compound & symmetry & system & theory & remark & result & measured \\
\hline
Cd$_{3}$SeTe$_{2}$ & C2, no. 5 & (001) biaxial strain, ε = -1.5% & PET-OMAD-S (machine-learned potential) & - & energy relative to the unstrained cell 2.338 meV/atom; mean in-plane stress, positive in tension -0.869 GPa & - \\
BaCoO$_{2}$ & P3$_{1}$21, no. 152 & - & vdW-DF2 & - & magnetic moment 0.8 μB/atom & - \\
ordered Hf$_{0.5}$Zr$_{0.5}$O$_{2}$ & P$\bar{4}$m2, no. 115 & (001) biaxial strain, ε = -3% & r2SCAN & - & calculated band gap 5.0 eV & - \\
LiBeAs & P4/nmm & +2% uniaxial strain along [100], other dimensions held & GW (G0W0 from PBE) & - & calculated smallest direct gap 1.830 eV & - \\
ordered Ga$_{0.5}$Al$_{0.5}$N & R$\bar{3}$m, no. 166 & - & WC & - & formation energy -0.7 eV/atom & - \\
CdSnO$_{2}$ & P4mm, no. 99 & - & r2SCAN & - & volume 17 Å³/atom & - \\
w-AlN & - & - & LDA & - & lattice constant a 3.082 Å; lattice constant c 4.933 Å; density 3.355 g/cm³; mean distance to the nearest neighbour 1.872 Å; shortest distance from Al to its first shell of neighbours 1.872 Å; longest distance from Al to its first shell of neighbours 1.884 Å & a = 3.112 Å (wurtzite, 300 K), density 3.3 g/cm³ (wurtzite, 298 K) \\
Pb2SnTiO6 & P4/mmm & - & PBEsol & doubtful & electron effective mass 0.70 m_e & - \\